| Crystal | Symmetry | Method | Enthalpy of formation [eV per atom] |
|---|---|---|---|
| Cd3 S2 Te2 Zn1 | R3m | PBEsol | -0.49 |
| Fe1 Rh1 Zr2 | P4/mmm | PBEsol | -0.52 |